| compound | symmetry | case | functional | remark | result |
|---|---|---|---|---|---|
| gaseous SiHFClBr | - | name: bromochlorofluorosilane | ωB97X-D3(BJ) | - | Br–Si–H interatomic angle 111 degrees; Cl–Si–F interatomic angle 108 degrees; Cl–Si–H interatomic angle 110 degrees; F–Si–H interatomic angle 109 degrees |
| SiH2(NEt2)2 adsorbed on bare cubic TaN(100), distorted | - | adsorbed as the whole molecule, 0.65 per square nanometre | vdW-DF2 | the same calculation in r2SCAN+rVV10 missed its lab check; the clean slab has a lower form in this method; the thin slab distorts; the surface is metastable, as it has a lower form | adsorption energy E_ads (negative = exothermic) -1.55 eV |
| gaseous As(vinyl) | - | name: vinylarsenic | ωB97M-V//ωB97X-D3(BJ) | the singlet is spin-contaminated, so the true gap is probably about twice this | singlet–triplet electronic energy gap (ES − ET) 0.30 eV |
| glassy TiO2 | - | one He atom, at the limiting aperture of a single model cell, centered 1.77 Å from the closest atom of the undeformed glass, with a nearest contact of 2.03 Å from diffusant He to network O | r2SCAN on r2SCAN+rVV10 geometries | not checked against measurements; a learned potential made the glass; what the saddle joins is unconfirmed; the barrier is only a lower bound for its path | activation energy for permeation, from the gas phase to the top of the easiest path through the glass 1.33 eV; migration barrier from the lowest-energy site to the highest saddle point on the most favorable path through the glass 1.14 eV |
| the reaction Ti(N(CH3)2)2* → Ti(CH3NCH2)(N(CH3)2)* + H* on N/Ti-terminated TiN(100) | - | - | rev-vdW-DF2 | the barrier may be too low, as DFT didn't follow the whole path | length of the breaking C-H bond in the transition state 1.50 Å; modulus of the imaginary harmonic frequency of the transition structure on a rigid slab 1028 cm-1; q_Bader(ads) at the TS -0.17 e; ZPE(TS) − ZPE(reactant state) -0.14 eV |
| the gas-phase dissociative ionization e⁻ + Rh(CO)(PF3) → Rh(PF3)⁺ + CO + 2 e⁻ | - | - | r2SCAN-D4//ωB97X-D3(BJ) | not checked against measurements | minimum energy thermochemically required for the reaction at 0 K 9.69 eV |
| amorphous InGaZnO4 generated with a cooling rate of 3 K/ps | - | O atom (neighbours Zn at 1.88 Å (which has 4 O), Ga at 1.93 Å (5 O), Zn at 1.93 Å (4 O)), defect-free, melt-quenched sample 3, broadened by 1 eV, energy scale aligned to the experimental peak of ZnO | r2SCAN with half a core hole | not checked against measurements; a learned potential made the glass | absolute height of the 1st of 3 peaks in the oxygen K-edge absorption spectrum 1.15 Mb; O K-edge XAS peak cross-section (peak 2 of 3) 0.82 Mb; peak absorption cross section σ_peak at the oxygen K edge (3rd peak out of 3) 0.62 Mb |
| the gas-phase ion-pair formation e⁻ + Zn(NHtBu) → Zn⁺ + NHtBu⁻ + e⁻ | - | - | PBE0-D3(BJ)//ωB97X-D3(BJ) | not checked against measurements | minimum energy thermochemically required for the reaction at 0 K 9.46 eV |
| pristine (-111) facet of m-ZrO2 | - | C atom (bonded to 3 H and N; C-N 1.45 Å; one of 7 alike) of intact adsorbed Hf(NMe2)4, at a coverage of 0.75/nm² | PBEsol ΔSCF on r2SCAN+rVV10 geometries | not checked against measurements | ΔEB(C 1s) vs. C bonded to 3 H and 1 N in Hf(NMe2)4(g) -0.46 eV |
| BCl3 + (CH3)2NNH2 → BCl2NHN(CH3)2 + HCl (gas-phase protonolysis) | - | - | r2SCAN-D4//ωB97X-D3(BJ) | the same calculation in ωB97M-V missed its lab check on activation energies | activation enthalpy at 298 K relative to the separated reactants on the singlet surface -2.5 kJ/mol |
| cobalt aluminide | Pm-3m, no. 221 | γ-line for a rigid shift of 1/2[1-11] on the (110) plane, 3% out-of-plane compression, with work against the resulting constant stress counted in the energy | r2SCAN | not checked against measurements | unstable stacking fault energy γ_usf with relaxation only normal to the slip plane 1922 mJ/m²; fraction of the full slip at which the generalized stacking fault energy peaks, relaxed only along the normal 0.63; theoretical shear strength from the maximum slope of the γ-surface slip path, with relaxation only perpendicular to the slip plane 22.02 GPa; generalised stacking fault energy at complete slip, with relaxation restricted to the normal direction 1726 mJ/m² |
| cubic aluminum phosphide | - | Sn_Al defect, defects of charge +1, ignoring scattering from mobile carriers | HSE06 (partly with r2SCAN force constants) + T-matrix and Boltzmann transport | the same calculation in r2SCAN missed its lab check on dopants that give free carriers; the defect's scattering is probably a little low | number density of defects degrading the 300 K lattice thermal conductivity by 10% 3.2e+18 cm^-3; number density of defects degrading the 300 K lattice thermal conductivity by 50% 7.1e+19 cm^-3 |
| CH2CHCH2 on MnP-type RhSi(011), Si-terminated, in the b < a < c axis setting | - | - | rev-vdW-DF2 | - | minimum bond length from adsorbed-species carbon to surface silicon 2.06 Å; d(C–H) in the adsorbate 1.10 Å; C-C bond length of the adsorbed species 1.43 Å |
| glassy SiO2 | - | one triplet O2 molecule | PBE0-D3(BJ) on r2SCAN+rVV10 geometries | not checked against measurements; a learned potential made the glass; the search can miss sites where the gas takes an electron or reacts | insertion energy at the most favorable site (from the gas phase, negative when bound, median across 5 cells) -0.22 eV |
| wurtzite AlN with Si on 2.08% of the cation sites and C on 2.08% of the anion sites | - | fully relaxed, single Al47SiCN47 SQS | LDA | the same calculation in r2SCAN+rVV10 missed its lab check | k_t² 7.9 % |
| wurtzite ZnO | P63mc | As on O's site, charge 0, spin 1/2, about Cs symmetry, nucleus: Zn with 3 O at 1.96 to 1.98 Å and 1 As at 2.35 Å, 2.35 Å from the atom with the most spin | DD-PBE0 on HSE06 geometries | - | eQV_zz/h (⁶⁷Zn) 16.6 MHz; ∫(ρ↑ − ρ↓) dV over the atom's Voronoi cell 0.047 electrons |
| a 2-atom Nb cluster on Ru(0001) | - | lowest form found, unreacted with the surface | RPBE | the same calculation in r2SCAN+rVV10 missed its lab check | binding energy per atom relative to isolated adatoms (positive = bound) -0.08 eV; single-atom removal energy, referenced to an isolated adatom on the surface -0.15 eV; E_form per atom (vs. bulk metal) 0.07 eV; per-atom atomisation energy of the adsorbed cluster into gas-phase atoms, leaving the clean slab 6.31 eV |
| gas-phase ion-pair formation e⁻ + Rh(Me-amd)(CO)2 → Rh(CO)2⁺ + Me-amd⁻ + e⁻ | - | Me-amd: N,N'-dimethylacetamidinato | r2SCAN-D4//ωB97X-D3(BJ) | not checked against measurements; a ground state's spin is unsure | minimum energy thermochemically required for the reaction at 0 K 10.25 eV |
| electron-impact fragmentation of ZrCl2Br2 gas into the cation ZrCl2Br⁺ and the atomic anion Br⁻ | - | - | CCSD(T)//ωB97X-D3(BJ) | not checked against measurements | minimum energy thermochemically required for the reaction at 0 K 8.75 eV |
| Al–acac cleavage in Al(N(CH3)2)(acac)* forming Al(N(CH3)2)* and acac* on the Al/Ir-terminated (110) surface of IrAl | - | acac: acetylacetonate | optB88-vdW//rev-vdW-DF2 | this method puts whole depositions too far uphill | ΔE_rxn (species adsorbed separately) 1.32 eV |
| non-crystalline In–Ga–Zn oxide with [In]:[Ga]:[Zn] = 2:1:3 | - | O atom (bonded to 2 In and 1 Ga; 2.78 Å from the defect) at an O vacancy holding one H (charge +1; as H on metal; the missing O was bonded to 2 In, 1 Ga and 1 Zn; nearest metals In at 2.1 Å, In at 2.3 Å, Ga at 2.3 Å, Zn at 3.0 Å and Zn at 3.4 Å) | LAK on r2SCAN geometries | such values missed their lab check; a learned potential made the glass | ¹⁷O NMR quadrupolar coupling parameter C_Q 4.51 MHz |
| CH2NH2* fragmentation step giving CH2* + NH2* on an Mo(111) slab | - | - | optB88-vdW//rev-vdW-DF2 | not checked against measurements | ΔE_rxn (species adsorbed separately) -0.79 eV |
| bare RuAl(110) | - | O atom (in C2H5O; bonded to C, and to Al and Ru of the surface) of reacted Si(OEt)4 (split into C6H15O3Si (on Al and Ru) and C2H5O (on Al and Ru)), coverage 1.00 per nm² | r2SCAN ΔSCF on r2SCAN+rVV10 geometries | its lab check passed, but had no case like this; other products may be lower | O 1s BE (vs. EF, one-point calibration to experiment) 531.16 eV |
| the product complex of the gas-phase abstraction TiBr4 + SiCl3 → TiBr3 + SiBrCl3 | - | doublet | ωB97X-D3(BJ) | - | d(Ti–Br) for the bond broken by the reaction 2.62 Å; bond order (Mayer) of the Ti–Br bond broken on going from reactants to products 0.45; distance between the Si and Br atoms that become bonded in the reaction 2.24 Å; Si-Br MBO (bond formed on reaction) 1.01 |
| gaseous In(EtCp)Me⁺ | - | singlet, cation of: (ethylcyclopentadienyl)(methyl)indium | ωB97X-D3(BJ) | - | shortest center-to-ligand In-C distance 2.091 Å; center-to-ligand d_max(In–C) 2.381 Å; C-In-EtCp angle 175 degrees |
| the gas-phase dissociative ionization e⁻ + SnMeBr3 → SnBr3 + CH3⁺ + 2 e⁻ | - | - | CCSD(T)//ωB97X-D3(BJ) | not checked against measurements | minimum energy thermochemically required for the reaction at 0 K 12.63 eV |
| tetragonal polymorph of ZrO2 (P42/nmc) with titanium replacing 6.25% of the host cations | - | εxx = εyy = 0% referred to the polar phase's (111) plane, this phase's own lowest-energy orientation, one SQS realization, Zr30Ti2O64 | r2SCAN+rVV10 | - | average Born effective charge of Ti 5.20 e; average Born effective charge of Zr 5.44 e; average Born effective charge of O -2.71 e |
| isolated system of one neutral silicon atom and one neutral sulfur atom | - | lowest state identified, atoms colliding head-on, vs. initial relative kinetic energy | scalar-relativistic LDA | not checked against measurements | apsis of the collision at 1000 eV 0.4144 Å; apsis of the collision at 3000 eV 0.2502 Å |
| Ta at the Mo(110)/β-Si3N4(0001) coincidence interface | - | A = 1.05 nm² per solute, coincidence lattice of 15:2 surface meshes, azimuthal rotation 19.5°, Si3N4 strained by 3.6% and 1.5% | RPBE | the same calculation in r2SCAN missed its lab check; an idealized interface, with no sites tried inside the Si3N4; includes a transfer of charge that parted faces wouldn't have | solute-induced change in the work of separation per solute atom in the Rice-Wang model, solute on the Si3N4 side after fracture (negative = embrittling) 0.80 eV |
| non-crystalline In2O3 | - | O atom (bonded to 4 In; 3.17 Å from the defect) at an O vacancy holding two H (charge +2; as one H on metal and a hydroxyl; the missing O was bonded to 4 In; nearest metals In at 2.0 Å, In at 2.1 Å, In at 2.7 Å, In at 2.8 Å and In at 3.8 Å) | r2SCAN | such values missed their lab check; a learned potential made the glass | ¹⁷O NMR quadrupolar coupling parameter C_Q 1.73 MHz; EFG asymmetry parameter η 0.22 |
| a-Si3N4 surface bearing 4.3 NH2 groups and 4.3 NH groups per nm² | - | reaction [C2F3O2]* + Ru(tmm)(CO)3 → [C2F3O2]Ru(tmm)(CO)2* + CO (Ru(tmm)(CO)3 = tricarbonyl(trimethylenemethane)ruthenium) at a full inhibitor layer of CF3COOH (bound by CF3COOH + NH2* → C2O2F3* + NH3; 3.4 per nm²), less one molecule per cell,, at a gas pressure of 10 Pa, in a 1.16 nm² simulation cell | transition-state theory on optB88-vdW//r2SCAN+rVV10 | not checked against measurements; an unconfirmed saddle; its edge-sharing tetrahedra may be unusually reactive; one patch of a glass that a learned potential made; the slab has a lower form; with estimated vibrations | log10 of the surface reaction rate constant relative to the adsorbed state, k in s⁻¹, T = 250 °C -3.7 |
| clean m-HfO2(-111) surface with an adsorbed Fe_6 cluster | - | most stable structure located, not reacted with the substrate | r2SCAN+rVV10 | this method missed its lab check | E_form per atom (vs. bulk metal) 1.64 eV; per-atom atomisation energy of the adsorbed cluster into gas-phase atoms, leaving the clean slab 3.24 eV; E_4 + E_2 − EN (adsorbed clusters, N the total number of atoms) 2.27 eV; E_3 + E_3 − EN (adsorbed clusters, N the total number of atoms) 2.28 eV |